DFT results

lanthanum aluminum indium telluride LaAl$_{2}$In$_{3}$Te$_{6}$ in Cm, monoclinic / hybrid DFT (HSE06) (remark: doubtful: it includes the strain energy of another functional's geometry) / ΔH$_{mix}$ relative to LaInTe$_{2}$ (R3m) and AlInTe$_{2}$ (R3m) 48.54 meV per atom
Ni3Si in Pm-3m, +2% uniaxial strain along [110] / DFT (PBEsol) / atomic volume 10 Å³/atom
Ge$_{2}$Si$_{5}$Sn in P3m1, trigonal / PET-OMat-S (machine-learned potential) / softest optical mode frequency at q = 0 (negative if unstable) 25.24 1/cm
intermetallic Li$_{5}$Pd in P-62m, hexagonal, fixed Mg$_{5}$Pd cell / DFT (r2SCAN) / density of electronic states g(E) within roughly 0.2 eV on either side of the Fermi level 0.331 states/eV per atom